Computed values

LDA run on PbNbO3 (Pm-3m), In substituting for Pb, 25% In finished: density of states within about 0.4 eV of the Fermi energy = 0.298 states/eV per atom
PBEsol run on Al2 Cu1 Ni3(100) surface (Cmmm, #65), film 6.9 angstroms in thickness finished: density of states within about 0.2 eV of the Fermi energy = 0.692 states/eV per atom
r²SCAN+SOC run on CaPd6In6 (C2/m), neutral Pd vacancy (site 2 of 2), 26-atom cell, from the pure elements (remark: doubtful: it includes the strain energy of another functional's geometry) finished: ΔEf = 1.5 eV
r²SCAN+rVV10 run on Ge1 Ni1 Y1 (Pnma, #62), Ta at the Y position, 1 in every 8 substituted finished: density of states within about 0.4 eV of the Fermi energy = 0.505 states/eV per atom
HISS run on Ba2 Mg1 O3 (C2/c, #15) finished: calculated VBM–CBM gap = 5.8 eV
r2SCAN run on Ca5 Sr3(11-20) surface (R-3m, #166), film 10.0 angstroms in thickness finished: surface energy γ = 0.5 J/m2
r²SCAN+rVV10 run on Pb1 Te2(001) surface (Pa-3, #205), film 15.3 angstroms in thickness finished: electron affinity (EA) = 3.8 eV
r2SCAN run on Pd1 Rh1 Sc1 Y1 (Imm2, #44) finished: calculated VBM–CBM gap = 0.0 eV
OFR2 run on Ge3 Hf4 Mo1(101) surface (I4/mcm, #140), film 11.7 angstroms in thickness (remark: doubtful: it includes the strain energy of another functional's geometry) finished: surface energy γ = 1.9 J/m2
vdW-DF-cx run on Al1 Cr1 Se3 (Cmc2_1, #36) finished: maximum local spin moment = 2.995 Bohr magnetons
HSE06 run on In1 Ni1 Pd1 Zn1(110) surface (F-43m, #216), film 6.5 angstroms in thickness finished: WF = 4.6 eV
HSE06+D3(BJ) run on Br3 Cl1 H2 Sc2 (P3m1, #156), S at the Br position (site 3 of 3), 1 in every 12 substituted finished: calculated largest Eg near the Fermi energy = 3.040 eV, calculated gap between the highest occupied and lowest unoccupied levels = 0.221 eV
PBEsol run on Co5 Pd2 Pt3 (P4/mmm, #123), Fe at the Co position (next to 4 Co and 8 Pt), 4% Fe doping finished: length of lattice vector a = 2.649 angstrom, c-axis lattice parameter = 18.35 angstrom, mean dopant-site bond length (CN = 12) = 2.642 angstrom, volume change per atom = 0.269 %
r2SCAN run on Cu1 F4 Sr1 (I4/mcm, #140), neutral Cu vacancy defect, 24-atom supercell finished: mean outward NN displacement Δr around the defect = 0.267 angstrom, largest host-atom relaxation distance = 1.044 angstrom
HSE06 run on Ba3SiCl2 (Immm), (100) surface, 9.4 Å film finished: calculated VBM–CBM gap = 0.3 eV
TM run on Bi2 Ca1 Pd4 (P4_2/mnm, #136) finished: density of states within about 0.4 eV of the Fermi energy = 0.541 states/eV per atom